LaOBr(100) slab (P4/nmm), 12.3 Å thick layer / SevenNet-0 (machine-learned potential) / surface energy σ: 0.6 J m-2
AgAlSTe (I212121), point defect I(Te), on 1 of 8 sublattice sites / DFT-HSE06 / computed largest eigenvalue gap in the neighborhood of the Fermi level: 1.459 eV / computed HOMO-LUMO energy gap ΔEHL: 0.000 eV
CeC3O6H3 (R3m), point defect H(i)×, 26-atom supercell / OFR2 / DOS near EF (about ±0.4 eV): 0.214 states/eV per atom / spin polarization P close to the Fermi level: 90.29 % / net magnetic moment of the simulation cell (spin only): 1 Bohr magnetons / largest atomic spin magnetic moment: 0.522 Bohr magnetons
SrLaGaO4(100) slab (I4mm), 9.6 Å thick layer / r2SCAN+D3(BJ)-ATM (remark: doubtful: it includes the strain energy of another functional's geometry) / surface energy σ: 1.4 J m-2
RbKNaReO4 (I-4) / DFT (LDA) / cell volume per atom: 17 Å³/atom
Ba3OS2 (P-3m1), point defect S(i)×, 24-atom supercell / DFT-HSE06 / computed largest eigenvalue gap in the neighborhood of the Fermi level: 3.083 eV / computed HOMO-LUMO energy gap ΔEHL: 3.083 eV
Pd8In, (110)-cut slab, around 12 Å thick, {100} surface in the parent cubic setting, substitutional Pt on the outermost Pd sites / SCAN+rVV10 (remark: doubtful) / DOS near EF (about ±0.2 eV): 1.234 states/eV per atom
Ca2Ir4Ga3Al (P-4m2) / DFT-r2SCAN / a-axis lattice constant: 4.219 angstrom / length of lattice vector c: 10.18 angstrom
Zr10FeSb5 (C2), point defect Sc(Zr) (6-fold site), on 1 of 20 sublattice sites / optPBE-vdW (remark: doubtful) / net magnetic moment of the simulation cell (spin only): 2.829 Bohr magnetons
HfCrN (P4/nmm), Mn substituting for Cr, 1 in 8 / MACE-MPA-0 (machine-learned potential) / substitution energy: 0.2 eV
K3In2Br5 (I4/mmm) / PET-OMat-S (machine-learned potential) / Hill-averaged shear modulus GH: 6.99 GPa / Young's modulus (Voigt–Reuss–Hill average): 18.15 GPa / C11: 23.90 GPa / C12: 15.04 GPa / C13: 6.01 GPa / C33: 33.28 GPa
La4Ir2Rh(110) slab (C2/m), 12.2 Å thick layer / DFT-PBEsol / surface energy σ: 1.1 J m-2